Compound & Symmetry & System & Functional & Result \\
\hline
Sc$_{3}$Ni$_{2}$In$_{3}$ & P$\bar{6}$2m, No. 189 & (11$\bar{2}$1)-oriented surface, NM calculation & r2SCAN & surface energy γ 1.24 J m⁻² \\
InAl$_{4}$Sb$_{5}$ & I$\bar{4}$, No. 82 & carriers: electrons & full matrix elements in PBEsol, on HSE06's bands & μ$_{e}$ from full e–ph matrix elements 350 cm2/V·s \\